compound  system  theory  remark  ΔE_rxn (electronic) [eV]  Gibbs reaction energy at 200 °C, all gases at 1 bar each [eV]  Gibbs reaction energy at 300 °C, all gases at 1 bar each [eV]  Gibbs reaction energy at 400 °C, all gases at 1 bar each [eV]
reaction Mo(PhMe)2(g) + 7 N2H4(g) → Mo(s) + 14 HCN(g) + 15 H2(g)  -  optB88-vdW//rev-vdW-DF2  this method missed its lab check, putting depositions too far uphill  15.12  -3.38  -6.37  -9.39
reaction 1/2 [IrCl3]2(g) + 3/2 H2(g) → Ir(s) + 3 HCl(g)  -  rev-vdW-DF2  this method missed its lab check, putting depositions too far uphill  -1.91  -2.60  -2.74  -2.89
reaction 54 TiAl(s) + Ti(N(CH3)2)4(g) → 27 TiAl2(s) + 4 Ti2N(s) + 12 TiH2(s) + 8 TiC(s)  -  RPBE//rev-vdW-DF2  this method missed its lab check, putting depositions too far uphill  -26.66  -24.95  -24.19  -23.47
reaction Ru(C6H6)(tmm)(g) + 17/6 chd(g) → Ru(s) + 23/6 C6H6(g) + 2 C2H4(g) + 11/6 H2(g)  chd: 1,3-cyclohexadiene, tmm: trimethylenemethane  RPBE//rev-vdW-DF2  this method missed its lab check, putting depositions too far uphill  -2.29  -5.22  -5.74  -6.25
reaction RhH(PF3)4(g) → Rh(s) + 4 PF3(g) + 1/2 H2(g)  -  rev-vdW-DF2  this method missed its lab check, putting depositions too far uphill  1.89  -0.93  -1.46  -1.98
the reaction MoO2Br2(g) + 10 SiH3Cl(g) → MoSi2(s) + SiBr2(g) + 5 SiCl2(g) + 2 SiO(g) + 15 H2(g)  -  optB88-vdW//rev-vdW-DF2  this method missed its lab check, putting depositions too far uphill  8.39  0.62  -0.82  -2.28
net ALD reaction TaBr₅(g) + 9/2 SiH₃CH₃(g) → TaSi₂(s) + 9/2 CH₃(g) + 27/4 H₂(g) + 5/2 SiBr₂(g)  -  rev-vdW-DF2  this method missed its lab check, putting depositions too far uphill  11.55  5.57  4.50  3.41
reaction of gaseous TiCl₄ with 4 SiH₂I₂(g) to give solid TiSi₂, 2 SiI₂(g), 4 HCl(g) and 4 HI(g)  -  optB88-vdW//rev-vdW-DF2  this method missed its lab check, putting depositions too far uphill  8.59  5.24  4.60  3.96
reaction Cu(hfac)(vtms)(g) + 3/2 [Al(N(CH3)2)3]2(g) + 7/2 H2(g) → CuAl2(s) + Al(N(CH3)2)2(hfac)(g) + vtms(g) + 7 HN(CH3)2(g)  hfac: hexafluoroacetylacetonate, vtms: vinyltrimethylsilane, SiC5H12  rev-vdW-DF2  this method missed its lab check, putting depositions too far uphill  2.10  -0.66  -1.32  -1.97
the reaction NiCp(NO)(g) + 2 SiH3N(CH3)2(g) → NiSi2(s) + 2 CH3NCH2(g) + 2 C2H2(g) + CO(g) + 9/2 H2(g) + 1/2 N2(g)  -  optB88-vdW//rev-vdW-DF2  this method missed its lab check, putting depositions too far uphill  4.96  -0.39  -1.34  -2.30
reaction of gaseous WO₂Cl₂ with 12 SiHCl₃(g) to give solid WSi₂, 8 SiCl₄(g), 2 SiCl₃OH(g) and 5 H₂(g)  -  rev-vdW-DF2  this method missed its lab check, putting depositions too far uphill  -3.36  -3.47  -3.49  -3.52
reaction 2/3 Ru3(CO)12(g) + Si3H8(g) → Ru2Si3(s) + 8 CO(g) + 4 H2(g)  -  rev-vdW-DF2  this method missed its lab check, putting depositions too far uphill  2.63  -4.39  -5.72  -7.03
the reaction 3 RhF6(g) + 17 SiH3Cl(g) → Rh3Si4(s) + 9/2 SiF4(g) + 17/2 SiCl2(g) + 51/2 H2(g)  -  RPBE//rev-vdW-DF2  this method missed its lab check, putting depositions too far uphill  -36.83  -48.03  -50.12  -52.23